A (210) slab of MgNiMnF₆ (space group P4₂nm, no. 102) was studied in r2SCAN+U (remark: may be polar), where its E_surf equals 0.81 J/m². Mg₂ZrS₃ (space group P3̄m1, no. 164) was studied in r2SCAN+rVV10, where its magnetic moment per atom equals 0.00 Bohr magnetons per atom. Within r²SCAN, a (211) slab of Ag₆Ge₄Si₆P₁₂S (space group I4̄3m, no. 217) (remark: may be polar) is found to have an E_surf of 0.81 J/m². FeCo2B (space group Pnma) was studied in r²SCAN, where its magnetic moment per atom equals 1.39 Bohr magnetons per atom. A (111) slab of PoSe₃ (space group P2₁/m, no. 11) was studied in r2SCAN+rVV10 (remark: perhaps lowered by a distortion), where its E_surf equals 0.26 J/m². Zr3AlC3 (space group P63/mmc) was studied in r²SCAN, where its r2SCAN resistivity of a square wire of width 8 nm at 300 K equals 34.4 μΩ cm. ZrW₂N₄ (space group Cc, no. 9) (temperature: 300) was studied in r²SCAN, where its c-axis phonon thermal conductivity κ_ph at T = 300 K (Boltzmann transport equation, r²SCAN meta-GGA) equals 34.59 W/(m K). Nd₂Zn₆SnGe₂ (space group Amm2, no. 38) was studied in r2SCAN, Reuss's bound at 300 K, where its r2SCAN Reuss-averaged bulk modulus at 300 K equals 74.4 GPa. Within HSE, ScSbSe₃ (space group Pnma, no. 62) (carriers: electrons) is found to have a minimum direct CB1–CB2 splitting near the CBM (HSE06, up to 5 eV) of 0.18 eV and a HSE06 limited electron DOS mass of 0.71 m₀. TlAl₃Te₅ (space group P2₁3, no. 198) was studied in r²SCAN, where its ρ_calc equals 5.24 g/cm3, its energy relative to competing phases equals 68 meV per atom and its atomization energy per atom equals 3.19 eV per atom. A (022̄1) slab of TiW₃ (space group R3̄m, no. 166) was studied in r²SCAN, where its workfunction equals 4.09 eV. Cs₂Cd(SeO₃)₂ (space group R3̄m, no. 166) (temperature: 300) was studied in r²SCAN, where its LTC in the direction of easiest heat flow at 300 K from the phonon Boltzmann equation at the r2SCAN level equals 1.54 W/(m K), its κ_L (avg., isotopically pure, 300 K, r2SCAN-BTE) equals 1.30 W/(m K), its four-phonon scattering fraction for heat-carrying modes at 300 K from the Boltzmann transport equation with r2SCAN equals 14.0 %, its phonon MFP at 50% of cumulative κ_L at 300 K from the Boltzmann transport equation with r2SCAN equals 9.7 nm, its lattice thermal conductivity κ_a at 300 K from r2SCAN BTE calculations equals 1.54 W/(m K) and its phonon thermal conductivity along b at 300 K from r²SCAN Boltzmann transport calculations equals 1.54 W/(m K).